Computed values

Ra2ScWO6 (Fm-3m, cubic), W_Sc^0 defect, 40-atom cell, from the pure elements / DFT-PBEsol / formation energy 5.4 eV
CrRh2, (001) film, about 11 Å thick, with W for the outermost Cr / hybrid DFT (HSE06) / calculated band gap 0.0 eV
HfTi2Si2 (P4/mbm, tetragonal), C_i^0 defect, 30-atom cell, from the pure elements / PET-OMat-S (machine-learned potential) / formation energy 0.2 eV
AgNCO (Cmcm, orthorhombic), Si_O defect, 8.33% Si / MN15 / calculated gap between filled and empty levels 2.632 eV / net spin moment of the cell 2 μB / largest spin moment on one atom 0.418 μB
Sr3TaN3 (Cmcm, orthorhombic) / SG4 / mean electron effective mass 0.74 m_e
SrScPt2In (I-4m2, tetragonal), Hg_In defect, 1 in 5 / r2SCAN+SOC / density of states within about 0.4 eV of the Fermi level 0.584 states/eV per atom
IrCo(10-11) slab (R-3m, rhombohedral), 6.8 Å film / DFT-PBEsol / mean distance to the nearest neighbour 2.461 Å / distance between the film's outermost nuclei 5.974 Å / shortest distance between two atoms 2.390 Å
Cd2CuP2O8(001) slab (P-1, triclinic), 6.5 Å film / rVV10+U+SOC / electron affinity 5.1 eV
Ge6Se5S (Imm2, orthorhombic) / rev-vdW-DF2 / formation energy -0.2 eV/atom
In2NAs(110) slab (Pmc21, orthorhombic), 13.5 Å film / hybrid DFT (HSE06) / calculated band gap 0.7 eV
HfCu2Si2 (I4/mmm), (100) surface, 5.5 Å film / DFT (LDA) (remark: doubtful) / density of states within about 0.2 eV of the Fermi level 0.299 states/eV per atom
Nb2W8Mo(001) slab (C2/m, monoclinic), 13.7 Å film / hybrid DFT (HSE06) / density of states within about 0.2 eV of the Fermi level 0.553 states/eV per atom
Pb2Sn2SeTe3 (C2/m, monoclinic) / DFT (r2SCAN) (remark: doubtful) / mean electron effective mass 0.13 m_e
Ti5Ru4Zn (P4/mmm), neutral Ti vacancy (site 1 of 3), 40-atom cell / DFT (r2SCAN) / density of states within about 0.4 eV of the Fermi level 0.417 states/eV per atom
TiMoSeTe3 (P-1, triclinic), v_Se^0 defect, 24-atom cell, from the pure elements / DFT (LDA) (remark: doubtful: it includes the strain energy of another functional's geometry) / formation energy 2.4 eV
H2HgNBr (Pmma) / MACE-MPA-0+D3(BJ) (machine-learned potential) / formation energy -0.5 eV/atom
KNaMoO2F4(100) slab (P4/nmm, tetragonal), 9.0 Å film / HISS (remark: doubtful: it includes the strain energy of another functional's geometry) / surface energy 0.2 J/m2
Mg2HfO4(100) slab (C2/m, monoclinic), 10.6 Å film / DFT (r2SCAN) / ionization energy 6.6 eV
ordered Mg0.5Zn0.5La2 (P4/mmm, tetragonal), Sn_Mg defect, 1 in 4 / DFT (r2SCAN) / density of states within about 0.4 eV of the Fermi level 1.198 states/eV per atom
CdS (cadmium sulphide) (P42/mnm, tetragonal), (110) surface, 17.5 Å film / N12-SX / calculated smallest direct gap 0.518 eV; vs experiment: bulk CdS (greenockite, P63mc): band gap = 2.4 eV
4H-tin disulfide, Te_S defect (site 2 of 2), 1 in 16 / PBEsol+D3(BJ) (remark: doubtful: it includes the strain energy of another functional's geometry) / substitution energy 1.1 eV
Fe5Mn2Ni5 (C2/m, monoclinic) / DFT-PBEsol (remark: doubtful) / density 8.876 g/cm³ / mean distance to the nearest neighbour 2.448 Å / lattice constant a 10.42 Å / lattice constant b 3.505 Å / lattice constant c 7.808 Å / β of the conventional cell 116.4 °
AuPb3(101) slab (I-42m, tetragonal), 8.0 Å film / HSE12s / work function 3.8 eV
HgTlInPbBr4 (Cm, monoclinic) / SevenNet-l3i5 (machine-learned potential) (remark: doubtful: it relaxed to a cell whose proportions differ from the given one's by over 8%) / transverse speed of sound in a polycrystal 0.739 km/s / elastic Debye temperature 70.78 K
NaSnF2Cl(001) slab (P21/m, monoclinic), 7.7 Å film / DFT-PBEsol / surface energy 0.1 J/m2
YSc2Zn (P4mm, tetragonal), v_Sc^0 defect (13-fold site), 32-atom cell, from the pure elements / DFT (r2SCAN) / formation energy 2.1 eV
CdGa5Al5O16 (Cm), neutral O vacancy (site 8 of 12), 27-atom cell, from the pure elements / hybrid DFT (HSE06) / formation energy 5.2 eV
HfAs (R3m, rhombohedral), v_Hf^0 defect (site 1 of 2), 28-atom cell, Hf-rich / WC (remark: doubtful: it includes the strain energy of another functional's geometry) / formation energy 2.6 eV
RhTaO4 (P2/c, monoclinic), Pt_Rh defect, 1 in 4 / hybrid DFT (HSE06) (remark: doubtful: it includes the strain energy of another functional's geometry) / substitution energy 2.8 eV
Pb7S5SeTe (Cm, monoclinic), Se_S^0 defect (site 3 of 5), 42-atom cell / hybrid DFT (HSE06) / calculated widest gap near the Fermi level 0.833 eV / calculated gap between filled and empty levels 0.833 eV
ordered MnAl1.5Ga1.5 (C222, orthorhombic) / DFT-PBEsol (remark: doubtful: two programs disagree under PBEsol) / energy of mixing from MnAl3 and MnGa3 in the I4/mmm structure -21.06 meV/atom / Poisson's ratio (Hill average) 0.264 / longitudinal speed of sound in a polycrystal 5.799 km/s
Sr2Ni4GeSi (P-3m1, trigonal) / GAM / calculated band gap 0.0 eV